First-principles data

When a MgHg4Se5(100) slab (I-4m2, #119) (6.5-Å-thick slab) is calculated with N12-SX, the conduction band minimum below the vacuum level is 4.14 eV.
We ran BEEF-vdW on a neutral Ge-on-C antisite defect in Lu5Ge3C (P6_3/mcm, #193) (36-atom cell, μi = μi(pure element)) (remark: doubtful: it includes the strain energy of another functional's geometry) and found that its ΔEf is 0.40 eV.
We ran r2SCAN meta-GGA on a Nb4W3(010) slab (Cm, #8) (6.4-Å-thick slab) and found that its mean nearest-neighbour (NN) spacing is 2.593 angstrom, its film thickness measured between the outermost atomic centers is 4.893 angstrom and its minimum interatomic distance is 2.452 angstrom.
We ran HSE06 hybrid DFT on the (100) surface of GaAl2N3 (I-4m2) (9.4 Å film) and found that its mean nearest-neighbour (NN) spacing is 1.855 angstrom, its film thickness measured between the outermost atomic centers is 7.841 angstrom and its minimum interatomic distance is 1.777 angstrom.
When Sc5Al3N8 (P-4, #81) is calculated with B3PW91, the calculated maximum bandgap in the neighbourhood of the Fermi energy is 4.079 eV and the calculated highest occupied to lowest unoccupied eigenvalue gap is 4.079 eV.
When a Ti3Co2Ga3(10-10) slab (P-62m, #189) (22.8-Å-thick slab) is calculated with PET-OMat-S (machine-learned potential), the γ_surf is 2.06 J/m2.
When a CaCoPdGe2(100) slab (I-4m2, #119) (8.1-Å-thick slab) is calculated with HSE06 hybrid DFT, the magnetization M is 0.24 μ_B/atom.
When a MgIn2Se4(101) slab (I-42m, #121) (15.5-Å-thick slab) is calculated with HSE12, the calculated energy band gap is 2.21 eV.
When Ta3Co4Ge2Si2 (Immm) is calculated with r2SCAN meta-GGA, the ΔHf is -0.42 eV per atom.
We ran HSE06 hybrid DFT on an Al6PAs5(010) slab (Cm, #8) (6.0-Å-thick slab) and found that its calculated smallest valence-to-conduction band gap at the same k-point is 0.990 eV.
When a neutral Ta vacancy defect in TaIrRhZn (I-4m2, #119) (32-atom cell, μi = μi(pure element)) is calculated with SevenNet-0 (machine-learned potential) (remark: doubtful: it relaxed to a cell whose proportions differ from the given one's by over 8%), the ΔEf is 1.44 eV.
When substitutional Bi on the Ge site (site 1 of 2) in GeS2 (Fdd2, #43) (sublattice concentration 1/12) is calculated with r2SCAN+D3(BJ) (remark: doubtful: it includes the strain energy of another functional's geometry), the substitution energy is 1.27 eV.
We ran r2SCAN meta-GGA on a neutral In vacancy defect (site 2 of 5) in In5Al3P7As (R3m, #160) (64-atom cell, μi = μi(pure element)) and found that its ΔEf is 4.46 eV.
When KSnH (Ama2, #40) is calculated with DFT (PBEsol), the transverse elastic wave velocity in the polycrystal is 1.674 km/s and the elastic Debye temperature θD is 185.4 K.
We ran DFT (PBEsol) on substitutional Si on the O site in pyrite-type SnO2 (Pa-3, #205) (dopant: Si, 6.25%) and found that its calculated maximum bandgap in the neighbourhood of the Fermi energy is 0.871 eV and its calculated highest occupied to lowest unoccupied eigenvalue gap is 0.023 eV. Experiment gives undoped SnO2 (P42/mnm) a band gap of 3.5 eV (approximate).
When Ni substituting for Cu in Cu3Ge (P63/mmc) (1 in 18) is calculated with SevenNet-0 (machine-learned potential), the substitution energy is -0.39 eV.